Compound & Space group & Case & Functional & Result \\
\hline
MoN$_{2}$Nb & P4/mmm, No. 123 & - & PET-MAD-S 1.6 (machine-learned potential) & formation energy -0.63 eV/atom \\
AlCu$_{2}$InO$_{4}$ & C2/m, No. 12 & -1% [100] uniaxial strain & PBEsol & energy relative to the unstrained cell 1.243 meV/atom \\
BBe$_{2}$F$_{2}$NaO$_{3}$ & R32, No. 155 & - & PBE & electron effective mass 0.61 m_e \\
BNNiP & P$\bar{6}$m2, No. 187 & +2.4% equibiaxial strain in (0001) & PBE & calculated band gap 0.00 eV \\